First-principles data

| Crystal | Case | Theory | Remark | Intrinsic-atomic-orbital (IAO) charge of O (ground state) [e] |
|---|---|---|---|---|
| amorphous InGaZn₄O₇ capped with amorphous Al₂O₃ | O atom (bonded to 2 Zn at 1.89 to 1.93 Å and 1 In at 2.01 Å; 6.0 Å from the defect's centre; 6.3 Å into the amorphous InGaZn4O7 from the interface) at N on O's site with added H (charge +5; spin moment 1 μB; 6.7 Å into the amorphous InGaZn4O7 from the interface) in a stack | DFT-HSE06 | one small model of the interface; includes a wider rearrangement of the stack; an unsure alignment; atoms move off their sites | -1.18 |
| amorphous HfO2 on amorphous SiO2 | added O atom (bonded to 2 O at 1.43 to 1.44 Å with an angle of 104°; 5.4 Å into the amorphous HfO2 from the interface) at interstitial O (charge +2; 5.4 Å into the amorphous HfO2 from the interface) in a stack | DFT-HSE06 | one small model of the interface; includes a wider rearrangement of the stack | -0.01 |
| amorphous Al₂O₃ capped with amorphous HfO₂ | O atom (bonded to 3 Al at 1.74 to 1.88 Å; 2.5 Å from the defect's centre; 2.0 Å into the amorphous Al2O3 from the interface) at an O vacancy (charge +2; 0.1 Å into the amorphous Al2O3 from the interface) in a stack | DFT-HSE06 | one small model of the interface; includes a wider rearrangement of the stack; atoms move off their sites; a lower structure may be missing | -0.90 |
| amorphous InGaZnO₄ capped with amorphous SiO₂ | added O atom (bonded to 1 O at 1.43 Å and 1 Si at 1.65 Å with an angle of 107°; 1.6 Å into the amorphous SiO2 from the interface) at interstitial O (charge 0; 1.6 Å into the amorphous SiO2 from the interface) in a stack | DFT-HSE06 | one small model of the interface | -0.47 |
| amorphous HfO₂ capped with amorphous La₂O₃ | O atom (bonded to 3 La at 2.25 to 2.35 Å; 3.8 Å from the defect's centre; 6.1 Å into the amorphous La2O3 from the interface) at an O vacancy (charge 0; 3.5 Å into the amorphous La2O3 from the interface) in a stack | DFT-HSE06 | one small model of the interface; includes a wider rearrangement of the stack; atoms move off their sites; the atoms were relaxed in a higher electronic state | -0.67 |
| amorphous Al2O3 on amorphous In3GaZn2O8 | O atom (bonded to 1 H at 0.97 Å and 3 Al at 1.91 to 1.99 Å; bonded to the added H; 4.6 Å into the amorphous Al2O3 from the interface) at an O vacancy with added H and F (charge +2; 1.5 Å into the amorphous Al2O3 from the interface) in a stack | DFT-HSE06 | one small model of the interface; includes a wider rearrangement of the stack | -0.73 |
| HfO2/SiO2 on Si(001) | O atom (bonded to 1 Si at 1.60 Å and 2 Hf at 2.17 to 2.39 Å; 3.5 Å from the defect's centre; 0.6 Å into the amorphous HfO2 from the SiO2/HfO2 interface nearest the channel's upper face) at an O vacancy (charge +2; 3.5 Å into the amorphous HfO2 from the SiO2/HfO2 interface nearest the channel's upper face) in a stack | DFT-HSE06 | one small model of the interface; atoms move off their sites; the defect has rebonded away from its first site | -0.87 |
| Si₂N₂O/Si(001) | O atom (bonded to 2 Si at 1.65 to 1.66 Å with an angle of 131°; 0.7 Å from the defect's centre; 3.3 Å into the amorphous Si2N2O from the interface) at an N vacancy (charge 0; spin moment 1 μB; 2.7 Å into the amorphous Si2N2O from the interface) in a stack | DFT-HSE06 | one small model of the interface; atoms move off their sites | -0.90 |